DFT results

Crystal & Space group & Case & Method & Result \\
\hline
ordered Ga$_{0.5}$Al$_{1.5}$NP & Cmm2, no. 35 & - & r²SCAN+D3(BJ)+SOC & average DOS within approximately ±0.2 eV of the Fermi level 0.075 states/eV per atom \\
PtRhAl$_{2}$ & Fm-3m, no. 225 & - & AM05 & average DOS within approximately ±0.2 eV of the Fermi level 0.638 states/eV per atom; mean Fermi speed 4.854 10⁵ m/s \\
PdSn$_{2}$ & Fm-3m, no. 225 & - & HSEsol & average DOS within approximately ±0.2 eV of the Fermi level 0.289 states/eV per atom; mean Fermi speed 12.15 10⁵ m/s \\
LaFe$_{2}$P$_{2}$ & I4/mmm, no. 139 & pressurized to 6 GPa & r²SCAN+SOC & average DOS within approximately ±0.2 eV of the Fermi level 0.652 states/eV per atom \\
LaMgAg$_{2}$In$_{2}$ & P-3m1, no. 164 & - & HISS & average DOS within approximately ±0.2 eV of the Fermi level 0.507 states/eV per atom; G$_{Hill}$ 25.71 GPa; isotropic Young's modulus in the Voigt–Reuss–Hill (VRH) scheme 67.74 GPa; C$_{11}$ 110.9 GPa; C$_{12}$ 45.81 GPa; C$_{13}$ 45.84 GPa \\
TiVCr$_{4}$ & F-43m, no. 216 & using the TiTaCr$_{4}$ cell parameters & LDA & average DOS within approximately ±0.2 eV of the Fermi level 0.770 states/eV per atom \\
NbPt$_{2}$ & I4/mmm, no. 139 & - & TPSS & average DOS within approximately ±0.2 eV of the Fermi level 0.489 states/eV per atom; mean Fermi speed 4.573 10⁵ m/s \\
TaIr$_{2}$Ga & P4/mmm, no. 123 & - & r²SCAN & average DOS within approximately ±0.2 eV of the Fermi level 0.371 states/eV per atom; mean Fermi speed 7.828 10⁵ m/s; ħω_p (directional average) 6.737 eV; basal-plane Drude plasma energy ħω_p 6.802 eV; ω$_{p}$ ∥ c 6.605 eV; direction-averaged ρλ 9.512 10⁻¹⁶ Ω m² \\